Simulation summary

terbium disulfide (P2<sub>1</sub>/c, #14), mobile electrons / r²SCAN+SOC (remark: The undoped crystal's own electrons and holes change the coefficient by 10 μV/K or more up to 10¹⁸ per cm³ at 600 K and up to 10¹⁹ at 900 K, and the second set's often at heavier doping and lower temperature too. Those values hang on the gap, and on giving electrons and holes the same relaxation time. r2SCAN usually makes a gap too narrow. In the DFT code and without spin-orbit coupling, HSE06 gives these bands a gap of 1.06 eV) / maximum PF/τ at 300 K 2.7 ×10¹⁰ W/(m K² s) / maximum PF/τ at 600 K 7.3 ×10¹⁰ W/(m K² s) / maximum PF/τ at 900 K 13 ×10¹⁰ W/(m K² s)
PdAl (P213), holes / r²SCAN+SOC (remark: The undoped crystal's own electrons and holes change the coefficient by 10 μV/K or more up to 10²¹ per cm³ at 300 K, up to 10²¹ at 600 K and up to 10²¹ at 900 K, and the second set's often at heavier doping and lower temperature too. Those values hang on the overlap, and on giving electrons and holes the same relaxation time. HSE06 gives these bands no gap) / maximum PF/τ at 300 K 8.9 ×10¹⁰ W/(m K² s) / maximum PF/τ at 600 K 27 ×10¹⁰ W/(m K² s) / maximum PF/τ at 900 K 43 ×10¹⁰ W/(m K² s)
kesterite ZnAg<sub>2</sub>SiSe<sub>4</sub>, holes / HSE06+SOC / maximum PF/τ at 300 K 25 ×10¹⁰ W/(m K² s) / maximum PF/τ at 600 K 48 ×10¹⁰ W/(m K² s) / maximum PF/τ at 900 K 57 ×10¹⁰ W/(m K² s)
CuYBaSe<sub>3</sub> (Cmcm, #63), mobile electrons / r²SCAN+SOC / maximum PF/τ at 300 K 3.7 ×10¹⁰ W/(m K² s) / maximum PF/τ at 600 K 10 ×10¹⁰ W/(m K² s) / maximum PF/τ at 900 K 18 ×10¹⁰ W/(m K² s)
BiInS3 (Pnma), holes / r²SCAN+SOC / maximum PF/τ at 300 K 22 ×10¹⁰ W/(m K² s) / maximum PF/τ at 600 K 38 ×10¹⁰ W/(m K² s) / maximum PF/τ at 900 K 45 ×10¹⁰ W/(m K² s)
beta-SrCN2 (R-3m), holes / r²SCAN+SOC / maximum PF/τ at 300 K 13 ×10¹⁰ W/(m K² s) / maximum PF/τ at 600 K 44 ×10¹⁰ W/(m K² s) / maximum PF/τ at 900 K 68 ×10¹⁰ W/(m K² s)
Nb<sub>6</sub>Ba<sub>3</sub>Si<sub>4</sub>O<sub>26</sub> (P-62m, #189), mobile electrons / r²SCAN+SOC / maximum PF/τ at 300 K 14 ×10¹⁰ W/(m K² s) / maximum PF/τ at 600 K 22 ×10¹⁰ W/(m K² s) / maximum PF/τ at 900 K 32 ×10¹⁰ W/(m K² s)
BiIrP (P2<sub>1</sub>/c, #14), mobile electrons / HSE06+SOC / largest ratio of power factor to scattering time at 300 K with a thermopower of at least 100 μV/K in magnitude 6.0 ×10¹⁰ W/(m K² s) / largest ratio of power factor to scattering time at 600 K with a thermopower of at least 100 μV/K in magnitude 22 ×10¹⁰ W/(m K² s)